crystal; symmetry; system; method; remark; result
a-Si3N4 with 4.3 NH2/nm² and 4.3 NH/nm²; -; "reaction N-H* + MoO2Cl2 → N-MoO2Cl* + HCl at a full inhibitor layer of benzotriazole (bound by benzotriazole + NH2* → C6H4N3* + NH3; 3.4 per nm²), 1.16 nm² cell, gas at 10 Pa"; transition-state theory on rev-vdW-DF2//r2SCAN+rVV10; "not checked against measurements; a higher saddle may lie on the way; an unconfirmed saddle; its edge-sharing tetrahedra may be unusually reactive; one patch of a glass that a learned potential made; other bonds change too; the by-product is still bonded; the slab has a lower form; with estimated vibrations"; "log10 of the net rate per site in s⁻¹, ignoring competing reactions (250 °C) -11.0; log10 of the net rate per site in s⁻¹, ignoring competing reactions (400 °C) -8.7; log10 of the net rate per site in s⁻¹, ignoring competing reactions (550 °C) -7.2"
the second intermediate in the aqueous cleavage of the In-O bond of In(OH)2(H2O)-OGa(OH)2(H2O) (a cluster model of an oxide of In, Ga, Zn or Sn, such as IGZO or ITO) by H3PO4; -; "3 further explicit waters, etchant at 1 mol/L, a path on which the metal first binds the new group; at this point: with the bond whole and a new group other than water on the metal"; B3LYP-D4/C-PCM; -; In-O distance (bond to the leaving group) 2.171 Å
(111) surface of TiN with a full oxygen overlayer where the next nitrogen layer would lie and hydrogen on every third oxygen atom; -; "surface Ti atom (bonded to 3 O, and to O of the adsorbate; 0.7 Å above the adsorbate-free surface's top heavy atom) beside reacted N2O (split into N2 (with no bond to the surface) and O (on Ti)), coverage 1.08 per nm²"; PBEsol ΔSCF on r2SCAN+rVV10 geometries; "its lab check passed, but had no case like this; an idealized termination; other products may be lower"; core-level Ti 2p3/2 binding-energy shift (relative to the substrate's own line) 0.61 eV
elementary step CH3CHO* → CH3CO* + H* at the Co/Si-terminated (110) surface of CoSi2; -; -; optB88-vdW//rev-vdW-DF2; not checked against measurements; reaction energy (each species adsorbed separately) 0.47 eV
Si(001)-(2×1):H surface, apart from the reacting sites; -; "reaction SiH2Cl2(g) → SiH2Cl* + Cl* (dissociative adsorption; SiH2Cl goes to the C atom and Cl to the Si atom) at the two atoms of one dimer (bare Si and bare C), 2.36 nm² cell"; transition-state theory on r2SCAN+rVV10; this method missed its lab check on barriers; "log10 of the rate of crossing the barrier in s⁻¹ (from the gas at 1 Torr, per free site, 400 °C) 3.2; log10 of the rate of crossing the barrier in s⁻¹ (from the gas at 1 Torr, per free site, 600 °C) 2.8; log10 of the rate of crossing the barrier in s⁻¹ (from the gas at 1 Torr, per free site, 800 °C) 2.7; log10 of the rate of crossing the barrier in s⁻¹ (from the gas at 1 Torr, per free site, 1000 °C) 2.6; log10 of the rate constant of crossing the barrier in s⁻¹ (from the adsorbed state, 400 °C) 11.4; log10 of the rate constant of crossing the barrier in s⁻¹ (from the adsorbed state, 600 °C) 11.5"
one Mo atom on free-standing pristine monolayer 1H-WSe2, at 6% biaxial tension; -; -; RPBE on r2SCAN+rVV10 geometries; the same calculation in r2SCAN+rVV10 missed its lab check; binding energy (at its deepest site, against the free atom, positive if bound) 3.44 eV
fluorite CaF2; -; lithium-on-calcium substitution; HSE06; "the carriers may be the host's own; a charge may not be stable; the host's gap may be too narrow; not checked against measurements"; "transition level above valence band (+1/0) 0.65 eV; transition level below conduction band (+1/0) 8.80 eV"
cubic Laves phase Al2Lu; Fd-3m; -; r2SCAN; not checked against measurements; "share of the Fermi surface area (open sheets) 87 %; share of the Fermi surface area (closed hole pockets) 12 %"